Calculated properties

r²SCAN predicts that Cs₂KIrO₆ in Fm3̄m, No. 225 has a bulk modulus of 41 GPa.
GGA-PBEsol predicts that AmBr3 in P63/m has a bulk modulus of 31 GPa.